Computed values

* FeCo<sub>7</sub>Ni<sub>2</sub> (space group No. 2): DFT (PBEsol) density of states within about 0.4 eV of the Fermi level 1.104 states/eV per atom, spin polarisation near the Fermi level -55.17 %, largest spin moment on one atom 2.564 μB
* Nb2ZnAl3 (space group P63/mmc): WC density of states within about 0.4 eV of the Fermi level 0.396 states/eV per atom
* La<sub>6</sub>YS<sub>8</sub> (space group No. 139): r2SCAN+D3(BJ)-ATM density of states within about 0.4 eV of the Fermi level 0.444 states/eV per atom
* Y<sub>2</sub>ZnSn (space group No. 2), indium substitutional on tin, substituted fraction x = 1/8: r2SCAN meta-GGA density of states within about 0.4 eV of the Fermi level 0.848 states/eV per atom
* ZrTi<sub>2</sub>N<sub>4</sub> (space group No. 63), antimony substitutional on titanium, 25% Sb-doped: HSE12s density of states within about 0.4 eV of the Fermi level 0.082 states/eV per atom
* Nb<sub>4</sub>Co<sub>5</sub>NiAl<sub>2</sub> (space group No. 38): r2SCAN meta-GGA density of states within about 0.4 eV of the Fermi level 1.156 states/eV per atom, shear modulus (Hill average) 90.01 GPa, Young's modulus (Hill average) 237.4 GPa, Poisson's ratio (Hill average) 0.319, longitudinal speed of sound in a polycrystal 6.406 km/s, transverse speed of sound in a polycrystal 3.302 km/s
* LaZnGa<sub>3</sub> (space group No. 107), neutral lanthanum-on-zinc antisite defect, supercell of 25 atoms: HSE06 hybrid DFT density of states within about 0.4 eV of the Fermi level 0.259 states/eV per atom
* In<sub>4</sub>AlN<sub>3</sub>P<sub>2</sub> (space group No. 160), carbon substitutional on nitrogen (next to 4 In), 16.7% C-doped: r2SCAN meta-GGA density of states within about 0.4 eV of the Fermi level 0.134 states/eV per atom
* V2AlC MAX phase (space group P63/mmc), Cd substituting for Al, 1 in 8: DFT-LDA density of states within about 0.4 eV of the Fermi level 0.575 states/eV per atom
* Ca<sub>2</sub>Au<sub>8</sub>Sn (space group No. 2), neutral calcium vacancy, supercell of 33 atoms: HSE06 hybrid DFT density of states within about 0.4 eV of the Fermi level 0.275 states/eV per atom
* RbAgBr3 (space group I4/m), neutral Br vacancy (4-fold site), 30-atom cell: DFT (PBEsol) density of states within about 0.4 eV of the Fermi level 0.298 states/eV per atom
* TiMoS<sub>2</sub>Te<sub>2</sub> (space group No. 187): MS-PBEl density of states within about 0.4 eV of the Fermi level 0.596 states/eV per atom
* Sc2Pt9Zn (space group P4/mmm), neutral Sc vacancy, 24-atom cell: HISS density of states within about 0.4 eV of the Fermi level 0.604 states/eV per atom
* MnNiN2 (space group I-42d), Zn substituting for Ni, 1 in 8: TM density of states within about 0.4 eV of the Fermi level 0.690 states/eV per atom
* Hf<sub>5</sub>TiC<sub>6</sub> (space group No. 164), manganese substitutional on hafnium (site 3 of 3), substituted fraction x = 1/20: r2SCAN meta-GGA density of states within about 0.4 eV of the Fermi level 0.132 states/eV per atom, spin polarisation near the Fermi level 0.56 %, net spin moment of the cell 2.873 μB, largest spin moment on one atom 2.950 μB
* LaNi2GeN (space group C2/c), neutral Ge vacancy, 30-atom cell: HSE12s density of states within about 0.4 eV of the Fermi level 0.374 states/eV per atom
* SrWGaO5 (space group C2/c), Ta substituting for W, 1 in 4: DFT (PBEsol) density of states within about 0.4 eV of the Fermi level 0.288 states/eV per atom
* HfIrRhSn (space group No. 119), iron substitutional on iridium, 12.5% Fe-doped: DFT (PBEsol) (remark: doubtful: the average over energy may be far from the value at the Fermi level itself, and can even change the other way) density of states within about 0.4 eV of the Fermi level 0.387 states/eV per atom
* Sn2Ge3 (space group C2/c), Pb substituting for Sn (next to 4 Ge), 1 in 12: optPBE-vdW density of states within about 0.4 eV of the Fermi level 0.120 states/eV per atom
* TiTaC<sub>2</sub> (space group No. 99), hafnium substitutional on tantalum (site 3 of 3), substituted fraction x = 1/12: LAK density of states within about 0.4 eV of the Fermi level 0.253 states/eV per atom
* Hf<sub>6</sub>NiTe<sub>2</sub> (space group No. 157), bromine substitutional on tellurium, substituted fraction x = 1/6: HSEsol density of states within about 0.4 eV of the Fermi level 0.500 states/eV per atom
* NiIn<sub>3</sub> (space group No. 136), cadmium substitutional on indium (6-fold site), substituted fraction x = 1/24: HSE06 hybrid DFT density of states within about 0.4 eV of the Fermi level 0.374 states/eV per atom
* V<sub>4</sub>CP<sub>2</sub>N (space group No. 164): DFT (PBEsol) density of states within about 0.4 eV of the Fermi level 0.612 states/eV per atom
* Sr<sub>2</sub>MgPt<sub>4</sub>Ga<sub>3</sub> (space group No. 115), neutral platinum-on-magnesium antisite defect, supercell of 40 atoms: WC density of states within about 0.4 eV of the Fermi level 0.451 states/eV per atom
* Au<sub>6</sub>In (space group No. 123), cadmium substitutional on indium, substituted fraction x = 1/4: r2SCAN+SOC (remark: doubtful: the k-mesh, or the interpolation on it, may be too coarse) density of states within about 0.4 eV of the Fermi level 0.308 states/eV per atom
* Ba<sub>2</sub>PtPd<sub>3</sub>Ga<sub>4</sub> (space group No. 21): r2SCAN meta-GGA density of states within about 0.4 eV of the Fermi level 0.504 states/eV per atom
* Hf<sub>4</sub>NbS<sub>10</sub> (space group No. 12), antimony substitutional on sulfur (site 3 of 5), substituted fraction x = 1/30: rVV10 density of states within about 0.4 eV of the Fermi level 0.226 states/eV per atom
* AuZn<sub>4</sub>Ga (space group No. 123), germanium substitutional on gallium, substituted fraction x = 1/4: WC density of states within about 0.4 eV of the Fermi level 0.215 states/eV per atom
* TiPo (space group P63/mmc): PBEsol+SOC density of states within about 0.4 eV of the Fermi level 0.868 states/eV per atom
* Zr<sub>2</sub>NiAl<sub>8</sub> (space group No. 123), neutral aluminum-on-zirconium antisite defect, supercell of 33 atoms: TM density of states within about 0.4 eV of the Fermi level 0.366 states/eV per atom
* VMo<sub>2</sub>TaS<sub>8</sub> (space group No. 25), tungsten substitutional on molybdenum (site 2 of 2), substituted fraction x = 1/4: r2SCAN meta-GGA density of states within about 0.4 eV of the Fermi level 0.460 states/eV per atom
* LaPt<sub>3</sub>Al<sub>2</sub> (space group No. 191), neutral interstitial aluminum, supercell of 36 atoms: r2SCAN meta-GGA density of states within about 0.4 eV of the Fermi level 0.379 states/eV per atom